Compound; Space group; System; Theory; Remark; Result
an extra Ni atom in amorphous Hf2Si2O5N2; -; charge +3, Fermi level at mid-gap, mean over cells' lowest sites; PBEsol on r²SCAN geometries; "not checked against measurements; a learned potential made the glass; charge or spin leaves the guest in some cells"; "dissolution energy relative to bulk Ni 3.86 eV; E_sol (ref. free Ni atom) -1.60 eV"
cubic InAl3P4; P-43m; substitutional Sr on the In site, ordered alloy, under the most favorable growth conditions for the defect, Δμ_Sr = -2.39 eV and Δμ_In = -0.52 eV relative to the elemental phases; r²SCAN with HSE06 band edges + a polaron self-interaction correction; not checked against measurements; ΔE_f(q = 0) with the Fermi energy at the VBM 3.20 eV
monoclinic hafnium oxide; P21/c; defect pair of substitutional Nb on the Hf site and substitutional La on the Hf site, charge -1, spin 1/2, about C1 symmetry, nucleus: Hf with 7 O at 2.06 to 2.26 Å, 3.42 Å from the atom with the most spin; DD-PBE0 on HSE06 geometries; "hardly checked against measurements for such a metal; the isotropic part lacks core polarization"; "isotropic hyperfine coupling constant of ¹⁷⁷Hf 6.64 MHz; axial part (A∥ − A_iso)/2 of the ¹⁷⁷Hf hyperfine tensor 0.16 MHz"
•Si≡O3 defect near the interface of SiO2 on Si-strained Si0.75Ge0.25(001); -; 3.6 Å into the amorphous SiO2 from interface 2, total charge 0, reaction: Si-H + H2S → Si-SH + H2; HSE06 + transition-state theory with a kT/h prefactor; "one path at one site in one model; not checked against measurements"; "log10 of the forward rate constant (s⁻¹) from the ZPE-corrected barrier at 125 °C -8.4; log10 of the forward rate constant (s⁻¹) from the ZPE-corrected barrier at 400 °C 0.6"